DFT results

Q: What does r²SCAN ΔSCF on r²SCAN+rVV10 geometries give for an O atom (bonded to C, and to Hf of the surface; accepting an H bond from O) of intact adsorbed acetylacetone (enol) on amorphous HfO<sub>2</sub> surface at a coverage of 6.7 F atoms per nm² (coverage 0.84 × 10¹⁴ cm⁻²) (remark: its lab check passed, but had no case like this; one small patch, and a learned potential made the glass; the surface is metastable, as it has a lower form)?
A: The O 1s core-level binding energy (CLBE, from the surface's pre-adsorption vacuum level, aligned to one measured peak) is 538.40 eV, the O 1s binding energy shift relative to the substrate peak is 2.77 eV, the initial-state contribution to the substrate-referenced oxygen 1s binding-energy shift is 1.98 eV and the O 1s final-state shift vs. the substrate line is 0.79 eV.